Simulation summary

Compound	Theory	Hirshfeld charge on the Mo in the first reactant [e]	I-H distance (reacting bond in the second reactant) [Å]	I-H Mayer bond order (reacting bond in the second reactant)	Hirshfeld charge on the I in the second reactant [e]
oxidative addition reaction MoBr4 + HI → MoHBr4I in the gas phase	ωB97X-D3(BJ)	0.49	1.61	0.99	-0.06